Task: estimate the r²SCAN result for a neutral vacant Ba site (Va_Ba) in tetragonal Ba2Ga4PdZn3 (space group P-4m2) (30 atoms/cell).
Answer: mean radial shift ⟨Δr⟩ of the defect's first neighbours (negative if inward) -0.075 Å and maximum host-atom displacement Δr_max 0.235 Å

Task: estimate the r²SCAN result for a neutral vacant Pd site (Va_Pd) (site 3 of 5) in tetragonal Ag3Pd12Rh (space group P4/mmm) (32 atoms/cell).
Answer: mean radial shift ⟨Δr⟩ of the defect's first neighbours (negative if inward) -0.017 Å and maximum host-atom displacement Δr_max 0.032 Å

Task: estimate the r²SCAN result for a neutral Ir-on-Si antisite defect (Ir_Si) in orthorhombic IrSiTi (space group Pnma) (24 atoms/cell).
Answer: mean radial shift ⟨Δr⟩ of the defect's first neighbours (negative if inward) 0.001 Å and maximum host-atom displacement Δr_max 0.175 Å

Q: What does r²SCAN give for a neutral vacant Pt site (Va_Pt) in orthorhombic Fe3Ni7PdPt (space group Pmm2) (48 atoms/cell)?
A: The mean radial shift ⟨Δr⟩ of the defect's first neighbours (negative if inward) is -0.070 Å and the maximum host-atom displacement Δr_max is 0.126 Å.

Q: What does r²SCAN give for a neutral vacant Ta site (Va_Ta) (site 1 of 2) in hexagonal Co12NbTa3 (space group P-6m2) (48 atoms/cell)?
A: The mean radial shift ⟨Δr⟩ of the defect's first neighbours (negative if inward) is -0.143 Å and the maximum host-atom displacement Δr_max is 0.173 Å.

Q: What does r²SCAN give for a neutral vacant Pd site (Va_Pd) in cubic BiPdS (space group P213) (24 atoms/cell)?
A: The mean radial shift ⟨Δr⟩ of the defect's first neighbours (negative if inward) is -0.036 Å and the maximum host-atom displacement Δr_max is 0.133 Å.

Q: What does r²SCAN give for a neutral Cu-on-Ir antisite defect (Cu_Ir) in monoclinic CuIr2La2 (space group C2/m) (30 atoms/cell)?
A: The mean radial shift ⟨Δr⟩ of the defect's first neighbours (negative if inward) is 0.002 Å and the maximum host-atom displacement Δr_max is 0.200 Å.

Q: What does r²SCAN give for a neutral vacant Se site (Va_Se) (site 1 of 2) in orthorhombic Cd2Hg3S3Se2 (space group Imm2) (30 atoms/cell)?
A: The mean radial shift ⟨Δr⟩ of the defect's first neighbours (negative if inward) is -0.316 Å and the maximum host-atom displacement Δr_max is 1.010 Å.

Q: What does r²SCAN give for a neutral Cd vacancy (site 1 of 4) in Cd4SnS4Se (space group R3m) (30-atom cell)?
A: The mean radial shift ⟨Δr⟩ of the defect's first neighbours (negative if inward) is 0.119 Å and the maximum host-atom displacement Δr_max is 0.158 Å.

Q: What does r²SCAN give for a neutral Sc-on-Hf antisite defect (Sc_Hf) in tetragonal HfNi5Sc4 (space group P4/mmm) (40 atoms/cell)?
A: The mean radial shift ⟨Δr⟩ of the defect's first neighbours (negative if inward) is 0.049 Å and the maximum host-atom displacement Δr_max is 0.049 Å.

Q: What does r²SCAN give for a neutral vacant Pt site (Va_Pt) (site 2 of 2) in monoclinic Ba2Pt3 (space group C2/c) (30 atoms/cell)?
A: The mean radial shift ⟨Δr⟩ of the defect's first neighbours (negative if inward) is 0.039 Å and the maximum host-atom displacement Δr_max is 0.141 Å.

Task: estimate the r²SCAN result for a neutral C-on-N antisite (site 2 of 3) in Zr8C3N4 (space group C2/m) (30-atom cell).
Answer: mean radial shift ⟨Δr⟩ of the defect's first neighbours (negative if inward) 0.007 Å and maximum host-atom displacement Δr_max 0.014 Å